{"formula": "Sc3NiRh", "sg": "P21/m", "xc": "r2SCAN meta-GGA", "unscreened plasma energy of free electrons [eV]": 2.50, "least unscreened plasma energy over polarisations [eV]": 1.83, "lowest plasmon [eV]": 11.94, "plasmonic quality −ε1/ε2 at 633 nm": 0.04, "sunlight absorbed by an opaque piece [%]": 44, "daylight through a 10 nm film [%]": 26}
{"formula": "Mg2ScWO6", "sg": "P1", "xc": "r2SCAN+U", "elastic constant (C24) [GPa]": -0.4, "elastic constant (C25) [GPa]": 0.0, "elastic constant (C26) [GPa]": -3.7, "elastic constant (C34) [GPa]": 1.8, "elastic constant (C35) [GPa]": -0.4, "elastic constant (C36) [GPa]": -2.3}
{"formula": "CrMn4Co10Si5", "sg": "R-3m", "xc": "r2SCAN meta-GGA", "electrons per atom (filled shells, Si 3p)": 3.2, "band centre from the Fermi level (filled shells, Si 3p) [eV]": -4.76}
{"formula": "Sn3CuRh4Sr2", "sg": "No. 115", "xc": "r2SCAN meta-GGA", "shear modulus [GPa]": 32.0, "Young's modulus [GPa]": 87.0, "Poisson ratio": 0.36, "density [g/cm³]": 7.90, "hydrostatic bulk modulus [GPa]": 101, "universal anisotropy index": 0.23}
{"formula": "Sr2MgCu3Sn4", "sg": "P-4m2", "xc": "r2SCAN meta-GGA", "mean Bader basin volume (Sr) [Å³]": 19.9, "mean Bader basin volume (Mg) [Å³]": 7.2, "mean Bader basin volume (Cu) [Å³]": 19.6, "mean Bader basin volume (Sn) [Å³]": 31.8}
{"formula": "BiGaY4", "sg": "No. 15", "xc": "r2SCAN meta-GGA", "field gradient Vzz (Ga) [×10²¹ V/m²]": 7.69, "field gradient's asymmetry (Ga)": 0.06, "quadrupole coupling size (Ga) [MHz]": 31.8, "highest NQR line (Ga) [MHz]": 15.9, "field gradient Vzz (Bi) [×10²¹ V/m²]": 21.3, "field gradient's asymmetry (Bi)": 0.66}
{"formula": "V5Pr4Si4O22", "sg": "No. 2", "xc": "r2SCAN+U", "electron effective mass [m_e]": 1.70}
{"formula": "Sc3CSb", "sg": "No. 63", "xc": "r2SCAN meta-GGA", "nearest neighbours (Sc–C) [Å]": 2.30, "nearest neighbours (Sc–Sb) [Å]": 3.03}
{"formula": "SrPt2ZnSi2", "sg": "P-3m1", "xc": "r2SCAN meta-GGA", "states at the Fermi level per eV per atom of its element (Sr 4d)": 0.29, "states at the Fermi level per eV per atom of its element (Pt 5d)": 0.18, "states at the Fermi level per eV per atom of its element (Zn 3d)": 0.015, "states at the Fermi level per eV per atom of its element (Si 3p)": 0.34}
{"formula": "Y5AsTe4", "sg": "No. 139", "xc": "r2SCAN+rVV10", "band centre from the Fermi level (filled shells, Te 5s) [eV]": -12.66, "electrons per atom (filled shells, Te 5p)": 4.5, "band centre from the Fermi level (filled shells, Te 5p) [eV]": -4.34}
{"formula": "OsCs2Br2F4", "sg": "No. 69", "xc": "r2SCAN+rVV10", "electron effective mass [m_e]": 11.00}
{"formula": "C15H17NO3", "sg": "No. 4", "xc": "r2SCAN+rVV10", "field gradient Vzz (N) [×10²¹ V/m²]": -11.1, "field gradient's asymmetry (N)": 0.78, "quadrupole coupling size (N) [MHz]": 5.49, "highest NQR line (N) [MHz]": 5.18}
{"formula": "HoNiGe2", "sg": "Cmcm", "xc": "r2SCAN meta-GGA", "mean Bader charge (Ho) [e]": 1.63, "mean Bader charge (Ni) [e]": -0.59, "mean Bader charge (Ge) [e]": -0.52}
{"formula": "Al4AuPtCa2", "sg": "No. 38", "xc": "r2SCAN meta-GGA", "states at the Fermi level per eV per atom of its element (Ca 3d)": 0.36, "states at the Fermi level per eV per atom of its element (Pt 5d)": 0.16, "states at the Fermi level per eV per atom of its element (Au 5d)": 0.066, "states at the Fermi level per eV per atom of its element (Al 3p)": 0.38}
{"formula": "Y2IrGeSi", "sg": "C2/m", "xc": "r2SCAN meta-GGA", "nearest neighbours (Ir–Si) [Å]": 2.40, "nearest neighbours (Ir–Ge) [Å]": 2.66, "nearest neighbours (Y–Ge) [Å]": 2.88, "nearest neighbours (Y–Si) [Å]": 2.91}
{"formula": "Al6Ca4PoO12", "sg": "No. 217", "xc": "r2SCAN meta-GGA", "electron effective mass [m_e]": 0.38}